DFT results

compound & space group & case & method & remark & result \\
\hline
zinc blende ZnS & - & Ti replacing Zn (Ti_Zn), total magnetic moment 0 μB for q = +2 and 1 μB for q = +1 & DD-r2SCAN & - & trap level E_t − E_v (+1/+2) 0.81 eV; trap depth E_c − E_t (+1/+2) 3.13 eV \\
clean monoclinic ZrO2(-111) slab & - & Si atom (bonded to H and 3 Cl, and to O of the surface) of intact adsorbed SiHCl3, 0.75 nm⁻² coverage & HSE06 ΔSCF on r2SCAN+rVV10 geometries & its lab check passed, but had no case like this; at best metastable, as a reacted form is lower & Si 2p3/2 core-level binding energy (CLBE, from the surface's pre-adsorption vacuum level, aligned to one measured peak) 108.18 eV \\
amorphous In-Ga-O with In:Ga = 1:2 & - & O atom (bonded to 1 In and 2 Ga; 3.67 Å from the defect) at an O vacancy (charge +2; the missing O was bonded to 2 In and 1 Ga; nearest metals In at 2.1 Å, Ga at 2.2 Å, In at 2.5 Å, In at 2.9 Å and In at 3.1 Å) & LAK on r2SCAN geometries & such values missed their lab check; a learned potential made the glass; includes a lasting rearrangement of the glass & electric quadrupole coupling constant C_Q of the O-17 nucleus 6.89 MHz \\
W & Im-3m & random substitution of tungsten by rhodium, concentration of 12.0 per 100 host sites, no thermal vibrations, isotropic average & PBEsol + Kubo-Greenwood & - & residual electrical resistivity 53.7 uOhm cm; residual resistivity per unit defect concentration 4.5 μΩ cm per % of sites \\
adsorbate-free Ge(100) with tilted dimers in a p(2×2) arrangement & - & band of the C-C stretch of CH3 bonded to C (mixed with the N-C stretch of CH3 bonded to N; the 2nd highest in wavenumber of 3 such; 2 modes per cell) at the reacting site after the step Hf(NEtMe)4 → Hf(NEtMe)3* + NEtMe*, slab model with a cell area of 1.3 nm² & r2SCAN+rVV10 & the product may have lower forms & harmonic wavenumber of the lowest mode in the band 1043 1/cm; harmonic frequency ω of the band's highest-frequency mode 1052 1/cm; harmonic IR band position for out-of-plane polarization 1043 1/cm; infrared absorption wavenumber (harmonic approx., in-plane field) 1048 1/cm \\
one Cl atom replacing one O atom in amorphous In-Ga-Zn oxide (In:Ga:Zn atomic ratio 2:1:1) & - & O site originally coordinated by Zn (1.94 Å) and three In (2.12, 2.14 and 2.19 Å) & DFT-HSE06 & a learned potential made the glass; not checked against measurements; one site in one model; includes a lasting rearrangement of the glass & Fermi level, counted upwards from the conduction band minimum, at which the ion takes two electrons and parts into a neutral O vacancy and a distant ion (charge +1) 0.61 eV \\
β-Ga2O3 & - & In-S pair (In_Ga–S_O), charge +1, spin 1/2, on the O site with 3 Ga at a mean 1.91 Å and the Ga site with 6 O at a mean 2.00 Å, about C1 symmetry, nucleus: S with 2 Ga at 2.23 to 2.34 Å, 1 O at 2.39 Å and 1 In at 2.53 Å, part of the defect and with the most spin & r2SCAN on HSE06 geometries & this charge is never the stable one & C_Q(³³S) -27.1 MHz; site spin magnetisation (Voronoi-cell integration) 0.456 electrons \\
monoclinic HfO2 & - & Y-vacancy pair (Y_Hf–V_O), O site surrounded by 3 Hf atoms averaging 2.08 Å away, m_tot(q = -1) = 0 μB, m_tot(q = -2) = 1 μB & HISS & the pair isn't bound at some charges; such barriers missed their lab check, and real ones can be far lower & classical electron trapping barrier from configuration-coordinate potential energy curves, defect charge -1 before capture 0.11 eV \\
GaAlAs2:Cd (P-4m2, 12.5% of Ga sites, [Cd] = 1.4×10²¹ cm⁻³) & - & ordered alloy phase, periodic dopants in the neutral charge state, undoped r2SCAN lattice vectors, spin-orbit effects omitted & HSE06 on r2SCAN geometries & not checked against measurements & band velocity renormalization v/v_undoped at the Fermi surface (corrected for Brillouin-zone folding) 0.95; retained spectral weight (unfolded band, Fermi surface) 73 %; Cd-projected weight of the band at E_F 6.2 %; band weight on replaced host atom (undoped, at FS) 1.9 % \\
EtCpH adsorbed on Ni/Si-terminated NiSi(111) precovered with 1.9 (EtCp) per nm² & - & 1.54 nm² cell, EtCpH: 1-ethylcyclopentadiene & optB88-vdW//rev-vdW-DF2 & the same calculation in rev-vdW-DF2 missed its lab check on clean surfaces & ΔE_ads (negative for stable adsorption) -1.83 eV \\
the reaction NH3* → NH2* + H* on Rh(111) precovered with 11.9 O per nm² & - & 1.01 nm² cell & harmonic transition-state theory on rev-vdW-DF2 & this method missed its lab check on clean surfaces' barriers & log10 k_f(200 °C) in s⁻¹ -6.9; log10 k_f(300 °C) in s⁻¹ -3.3; log10 k_f(400 °C) in s⁻¹ -0.8; log10 of the reverse rate constant in s⁻¹ at 300 °C, per site at unit coverages 9.2; log10 γ (reaction probability per gas-phase collision with the surface, no blocking by the layer, 300 °C) -7.8 \\
adsorbed Mn monomer on Mo(110) stretched biaxially by 3% & - & - & transition-state theory on PBEsol with r2SCAN+rVV10's prefactor & not checked against measurements & hop frequency per pathway in the easiest direction at 25 °C 1.4e+07 s⁻¹; hop frequency per pathway in the easiest direction at 100 °C 1.5e+08 s⁻¹; hop frequency per pathway in the easiest direction at 250 °C 2.4e+09 s⁻¹; hop frequency per pathway in the easiest direction at 400 °C 1.1e+10 s⁻¹ \\
CrSi2 & P6222 & C40 structure, (11-21)[1-100] shear, all other stress components relaxed & DFT-r2SCAN & this method missed its lab check & ideal shear strength τ_max (first peak of true stress vs. strain) 26.0 GPa; τ_ideal/G 0.139 \\
Si(100)-2×1 with the dangling bond of every dimer atom saturated by one H & - & etch step (*Si)2(*SiH)Si• + CH2F2(g) → (*Si)2(*SiH)SiF + CH2F(g) (the dangling bond taking F from CH2F2), lateral cell size: 1.18 nm² & r2SCAN+rVV10 & its k-points omit Γ, so the gap may be too wide & calculated electronic band gap of the thin slab prior to the step, with surface states included 1.12 eV; calculated band gap of the thin slab at the transition state, including surface states 0.62 eV; calculated E_LUMO − E_HOMO of the reacted thin slab (surface states counted, any gas product removed) 1.65 eV \\
HfZrO4 & Pc & Al on Zr's site next to Al on Zr's site, polar orthorhombic phase, Hf and Zr in alternate (001) planes, charge -1, spin 1/2, about C1 symmetry, nucleus: Al with 6 O at 1.87 to 2.04 Å, part of the defect, 1.87 Å from the atom with the most spin & PBEsol on HSE06 geometries & this charge is never the stable one; the isotropic part lacks core polarization & ²⁷Al isotropic hyperfine coupling constant -24.6 MHz; b(²⁷Al) = (A_∥ − A_iso)/2 1.15 MHz \\
AlCl3* → AlCl2* + Cl* on Al/Ni-terminated NiAl(110) with 3.2 preadsorbed PF3 per nm² & - & periodic surface cell of 0.94 square nanometres & rev-vdW-DF2 & - & Al-Cl separation at the saddle point for the dissociating bond 3.05 Å; imaginary frequency of the transition state (magnitude, rigid slab) 60 1/cm; net charge on the adsorbate at the saddle point (Bader partitioning) -0.24 e; ZPE difference between transition state and initial state -0.02 eV \\